Calculated properties

Within LAK on r2SCAN geometries, an H atom (neighbours In at 1.93 Å (which has 5 O), In at 2.02 Å (4 O); nearest O at 2.63 and 2.63 Å) at an O vacancy holding two H (charge +2; as one H on metal and a hydroxyl; the missing O was bonded to 2 In and 2 Zn; nearest metals In at 2.1 Å, In at 2.1 Å, Zn at 2.2 Å, Zn at 2.5 Å and Ga at 3.4 Å) in amorphous InGaZnO4 (cooled at 3 K/ps) (remark: such values missed their lab check, which had only other elements; a learned potential made the glass; the sign means little, as η is near 1) is found to have a ²H C_Q of 0.030 MHz and a quadrupolar asymmetry parameter η_Q of 0.93. Within HSE06 on r2SCAN geometries, an H atom (of a hydroxyl; nearest O at 0.991 and 1.56 Å; its O has Ga at 1.92 Å (which has 4 O), Ga at 2.13 Å (5 O), In at 2.42 Å (6 O)) at interstitial H (charge -1; as a hydroxyl; nearest metals Ga at 2.4 Å, Ga at 2.5 Å, Ga at 2.6 Å, Ga at 2.6 Å and In at 2.8 Å) in amorphous In-Ga mixed oxide with a molar In-to-Ga ratio of 1:2 (remark: such values missed their lab check, which had only other elements; a learned potential made the glass; metals trap two of the electrons, and in HSE06 such forms are almost never as stable as charge +1; includes a lasting rearrangement of the glass) is found to have a ²H C_Q of 0.204 MHz and a quadrupolar asymmetry parameter η_Q of 0.09. Within r2SCAN meta-GGA, an H atom (neighbours In at 1.76 Å (which has 3 O), In at 1.99 Å (5 O); nearest O at 2.53 and 2.69 Å) at an O vacancy holding one H (charge +1; as H on metal; the missing O was bonded to 3 In and 1 Ga; nearest metals In at 2.5 Å, In at 2.5 Å, In at 2.7 Å, Ga at 2.7 Å and In at 3.0 Å) in amorphous In-Ga mixed oxide with a molar In-to-Ga ratio of 1:1 (remark: such values missed their lab check, which had only other elements; a learned potential made the glass; includes a lasting rearrangement of the glass) is found to have a ²H C_Q of 0.064 MHz and a quadrupolar asymmetry parameter η_Q of 0.32.